r²SCAN gives a neutral V_{As} center in TiCoAs (Pnma) (under arsenic-rich conditions) a ΔE_f without atomic relaxation of 4.70 eV.